Calculated properties

Q: What does r2SCAN+rVV10 give for CsLi2PuBr6 (R3)?
A: The splitting between the top valence band and the next same-spin band is 0.09 eV and the energy separation between the spin-up and spin-down valence-band maxima is 1.37 eV.

Q: What does r²SCAN give for In5La6Sb (Immm)?
A: The absorptive part of the interband relative permittivity at 0.5 eV is 52, the absorptive part of the interband relative permittivity at 0.75 eV is 43, the absorptive part of the interband relative permittivity at 1 eV is 31, the absorptive part of the interband relative permittivity at 1.25 eV is 26, the absorptive part of the interband relative permittivity at 1.5 eV is 23 and the absorptive part of the interband relative permittivity at 2 eV is 22.

Q: What does r²SCAN give for AlO2Pt (P63/mmc)?
A: The nearest-neighbour Al–O distance is 1.89 angstrom and the nearest-neighbour Pt–O distance is 2.04 angstrom.

Task: estimate the r²SCAN result for P2Pd2Sr (P4/mmm).
Answer: 400–700 nm absorption cross section per volume of a sphere in water in the small-particle limit 24 μm²/μm³ and 700–1350 nm absorption cross section per volume of a sphere in water in the small-particle limit 9.8 μm²/μm³

Q: What does r2SCAN+rVV10 give for Ag2BiCl6Rb (R3)?
A: The Bi 6p orbital occupancy per atom is 1.8, the Cl 3p orbital occupancy per atom is 5.6 and the occupied Cl 3p band center relative to the valence band maximum is -2.93 eV.

Task: estimate the r²SCAN result for Cr4GaMo (F-43m).
Answer: B0 240 GPa

Q: What does r2SCAN+rVV10 give for La8Sb3P3 (C2)?
A: The occupied Sb 5p band center relative to the Fermi level is -2.49 eV, the P 3p orbital occupancy per atom is 3.7 and the occupied P 3p band center relative to the Fermi level is -2.71 eV.

Task: estimate the r²SCAN result for Lu5Pd2Sb (I4/mcm).
Answer: stiffness coefficient c11 115 GPa, stiffness coefficient c12 55.7 GPa, stiffness coefficient c13 68.5 GPa, stiffness coefficient c33 91.6 GPa, stiffness coefficient c44 47.9 GPa and stiffness coefficient c66 26.9 GPa